According to PW6B95-D3(BJ)//ωB97X-D3(BJ), the gas-phase oxygen transfer Rh(hfac)(CO)2 + N2O → RhO(hfac)(CO)2 + N2 (hfac: hexafluoroacetylacetonate) (remark: the same calculation in ωB97M-V missed its lab check on activation energies; a far lower saddle may exist) has an activation enthalpy at 298 K (from separated reactants, triplet path) of 231.7 kJ/mol.
According to optB86b-vdW on r²SCAN geometries, vacancy-mediated migration of Cu in IrAl (Pm-3m, No. 221) (on Al's site, paired with a vacancy of Al) (remark: not checked against measurements; an upper bound; activation energies built on it missed their lab check) has a migration barrier (in all three dimensions) of 2.23 eV and a top of the highest hop in which the guest moves (above the lowest guest-vacancy pair) of 2.17 eV.
According to r²SCAN on r²SCAN+rVV10 geometries, a substrate-free HfO2 film with a thickness of 6 cation layers, cut parallel to the (100) plane of the polar Pca21 crystal (polar axis c, 1×2 cell, bare, doped with 1 Mg for Hf and 1 O vacancy per 51 Å² cell, dopants in the second cation layer) (remark: the same calculation in r2SCAN+rVV10 missed its lab check; the doped film is only metastable with the dopants in the middle; includes a rearrangement of a face with the dopants in the middle) has a segregation energy from the film's middle (negative if favorable) of -0.621 eV per Mg.
At the DD-PBE0 on HSE06 geometries level, Ca on Ga's site next to Sc on Ga's site in wurtzite GaN (P63mc) (charge +1, spin 1, about Cs symmetry, nucleus: Ga with 4 N at 1.93 to 1.95 Å, 4.66 Å from the atom with the most spin, mean of 2 alike) (remark: the isotropic part lacks core polarization) shows an isotropic ⁶⁹Ga hyperfine coupling a of -6.91 MHz and an axial ⁶⁹Ga hyperfine coupling b (A∥ = a + 2b) of 1.70 MHz.
According to PBEsol on HSE06 geometries, interstitial Ti in diamond-cubic Ge (Fd-3m) (at the measured lattice, charge +2, spin 1, about C3v symmetry, nucleus: Ti with 10 Ge at 2.57 to 2.93 Å, part of the defect and with the most spin) (remark: not checked against measurements) has a quadrupole coupling eQVzz/h of ⁴⁷Ti of 9.86 MHz.
At the r²SCAN on HSE06 geometries level, a nearest-neighbor Hf_Al–V_N pair in wurtzite AlN (P6_3mc, No. 186) (charge -1, spin 1/2, about C1 symmetry, nucleus: Al with 3 N at 1.93 to 1.96 Å, 2.84 Å from the atom with the most spin) (remark: the isotropic part lacks core polarization) shows an isotropic ²⁷Al hyperfine coupling a of 194 MHz and an axial ²⁷Al hyperfine coupling b (A∥ = a + 2b) of 14.9 MHz.
At the r2SCAN level, Si on In's site next to a vacancy of In in bixbyite In2O3 (Ia-3) (charge -2, C1 symmetry, local vibrational mode: the 2nd highest of 4) (remark: its lab check passed, but had no case like this) shows an isotope shift of the harmonic wavenumber (³⁰Si in place of ²⁸Si at the defect's Si) of -4.0 cm-1.
According to r²SCAN with HSE06 band edges, the point defect Ni_Al in InAl3P4 (P-43m, No. 215) (an ordered alloy, in the growth that favours it most, with chemical potentials relative to the elements of -0.66 eV for Ni and -1.19 eV for Al) (remark: not checked against measurements) has a formation energy with Fermi level at valence band top (charge +2) of 1.57 eV, a formation energy with Fermi level at valence band top (charge +1) of 1.67 eV, a formation energy with Fermi level at valence band top (charge 0) of 1.92 eV, a formation energy with Fermi level at valence band top (charge -1) of 2.92 eV, a formation energy with Fermi level at valence band top (charge -2) of 4.99 eV and a formation energy with Fermi level in mid gap of 1.71 eV.
According to r2SCAN, Au at the Σ5 (001) twist grain boundary in fcc Cu (one solute atom per 0.64 nm²) (remark: not checked against measurements) has a free-surface segregation energy from a substitutional site in bulk Cu (negative if bound) (solute at its most stable site on either fracture surface) of -0.64 eV.
According to HSE06, a nearest-neighbor Ca_Ga–In_Ga pair in monoclinic Ga2O3 (charge 0, spin 1/2, on the Ga site with 6 O at a mean 2.00 Å and the Ga site with 6 O at a mean 2.00 Å, about C1 symmetry, nucleus: Ga with 6 O at 1.94 to 2.08 Å, 4.39 Å from the atom with the most spin) (remark: the isotropic part lacks core polarization) has a principal ⁶⁹Ga hyperfine value (smallest in size) of -7.43 MHz, a principal ⁶⁹Ga hyperfine value (middle in size) of -9.52 MHz and a principal ⁶⁹Ga hyperfine value (largest in size) of -9.79 MHz.
At the rev-vdW-DF2 level, a single Sb-for-Si substitution 5.0 Å under the mixed Ni–Si termination of NiSi(010) (axes b < a < c) shows a height of Sb above the clean surface's top atoms of -4.89 Å, a displacement of Sb from the lattice site of 0.12 Å, a distance from Sb to the nearest Ni of 2.43 Å, a distance from Sb to the nearest Si of 2.82 Å, a Bader charge of Sb of 0.41 e and a largest displacement of a host atom of 0.26 Å.
According to HSE06-D3(BJ) on r²SCAN+rVV10 geometries, AbC/CbA-stacked SnSSe over SnSe2 (Se, Sn and S planes from the bottom up) (sites lettered from the bottom, anions in capitals, strained to a common lattice) (remark: not checked against measurements) has an electrostatic potential step (vacuum above minus below) of -312.2 mV.
At the r²SCAN+rVV10 level, a surface Hf atom (bonded to 5 O, and to F of the adsorbate; 0.9 Å below the adsorbate-free surface's top heavy atom; one of 2 alike) beside reacted XeF2 (split into Xe (on Hf) and 2 × F (on Hf)) on bare monoclinic HfO2(001) (coverage 0.95 per nm²) (remark: the surface is metastable, as it has a lower form; other products may be lower) shows a shortest bond length Hf-O of 1.98 Å, a longest bond length Hf-O of 2.25 Å and a bond length Hf-F (to the adsorbate) of 2.16 Å.
At the r2SCAN level, a nearest-neighbor C_O–Si_Hf pair in HfZrO4 (Pc, No. 7) (polar orthorhombic phase, Hf and Zr in alternate (001) planes, charge +2, at a 4-fold site of O, C1 symmetry, local vibrational mode: the 2nd highest of 3, mainly a stretch of O-Si) (remark: its lab check passed, but had no case like this; may lie within the host's longitudinal optical band) shows a harmonic wavenumber of 826 cm-1, a harmonic wavenumber (¹³C in place of ¹²C at the defect's C) of 825 cm-1, a harmonic wavenumber (³⁰Si in place of ²⁸Si at the defect's Si) of 820 cm-1 and a harmonic wavenumber (¹⁸O in place of ¹⁶O at an O 1.69 Å from the defect's Si) of 806 cm-1.
At the r²SCAN on r²SCAN+rVV10 geometries level, an O atom (bonded to H and C, and to Ta of the surface) of intact adsorbed EtCOOH on clean (100) facet of the cubic polymorph of TaN (distorted structure) (coverage 0.65 per nm²) (remark: the thin slab distorts; the surface is metastable, as it has a lower form; at best metastable, as a reacted form is lower) shows a Bader charge of O (ground state) of -1.18 e, a Bader charge of O (with the core hole, counting its charge) of -0.82 e and an adsorbate's gain of Bader electrons with the core hole (which overstates the charge transfer) of 0.59.
According to binary-encounter-Bethe (BEB) theory on G0W0 levels//ωB97X-D3(BJ), gaseous SbOCl2 (name: dichlorooxoantimony) (remark: not checked against measurements) has a total electron-impact ionization cross section at 100 eV of 11.7 Å², a total electron-impact ionization cross section at 200 eV of 9.14 Å², a total electron-impact ionization cross section at 500 eV of 5.27 Å² and a total electron-impact ionization cross section at 1000 eV of 3.17 Å².